Computed values

FrRb7O3 in P3m1
functional: r2SCAN+rVV10
exfoliation energy: 12.0 meV/Å²
energy of exfoliation: 66 meV atom⁻¹
exfoliation energy relative to a lower-energy bulk stacking: 12.6 meV/Å²
N(EF) of the monolayer: 0.47 per eV per atom
vacuum level shift ΔE_vac across the layer: 0.05 eV

monoclinic double perovskite Sr2InNbO6, N atom occupying an O lattice site, atomic position 4e: 0.19, 0.21, 0.46
functional: r2SCAN with HSE06 band edges
remark: further charges may be stable
ZPL energy for electron capture by the 0 charge state: 3.35 eV
relaxation energy for electron capture in charge state 0: 1.27 eV
mean phonon energy of the q → q − 1 electron-capture transition with q = 0: 54 meV
lower-bound estimate of the Huang–Rhys parameter S for electron trapping in charge state 0: 23.6
classical electron capture barrier ΔEb (initial charge 0): 0.85 eV
emission maximum assuming radiative electron capture by a center of charge 0: 2.08 eV